Computed values

Q: What does r2SCAN give for the hcp Ru (31-44) twin boundary?
A: The shortest Ru–Ru interatomic distance is 2.22 Å.